Computed values

A Zn atom (neighbours O at 1.85, 1.90 and 1.94 Å; nearest metal Ga at 2.99 Å; 2.65 Å from the defect) at interstitial H (charge +1; as a hydroxyl; nearest metals Ga at 2.4 Å, Zn at 2.5 Å, Zn at 2.7 Å, Zn at 2.7 Å and Zn at 3.2 Å) in amorphous InGaZnO4 of low density (4.75 g/cm³) was studied in HSE06 ΔSCF on r2SCAN geometries (remark: not checked against measurements; a learned potential made the glass; without the cell's charged background, about 0.2 eV higher per unit of positive charge), where its core-level Zn 2p binding-energy shift (relative to its element's mean in the defect-free film) equals 0.98 eV.